Computed values

formula; system; theory; remark; lowest principal value of the elastic dipole (positive if it expands the crystal) (charge -1, Fermi level at the valence band top) [eV]; middle principal value of the elastic dipole (positive if it expands the crystal) (charge -1, Fermi level at the valence band top) [eV]; highest principal value of the elastic dipole (positive if it expands the crystal) (charge -1, Fermi level at the valence band top) [eV]
4H-silicon carbide; beryllium-scandium pair (BeSi–ScSi), most favourable atomic arrangement for each defect charge; HSE06; not checked against measurements; -14.8; 11.1; 19.1